Calculated properties

| Crystal | Symmetry | Case | Theory | Remark | Result |
|---|---|---|---|---|---|
| Sn3TeSe8 | R-3m | - | HSE06+D3(BJ) | without LO-TO splitting | maximum zone-center phonon frequency (no LO-TO splitting) 260 cm-1 |
| Hg3Cd3Se2Te4 | Cm | uniaxial [010] strain of +2.4% | HSE06 hybrid DFT | - | calculated bandgap 0.6 eV |